## [Si(C$_6$H$_4$O$_2$)(OH)$_3$]⁻ in aqueous solution, trigonal bipyramidal, singlet, ligand bound by 2 phenolic O; ligand, in any protonation state: catecholate
B3LYP-D4/C-PCM with no outer waters results
shortest bond length from Si to the ligand's phenolic O: 1.732 Å
longest bond length from Si to the ligand's phenolic O: 1.873 Å
shortest bond length from Si to hydroxide: 1.680 Å
longest bond length from Si to hydroxide: 1.717 Å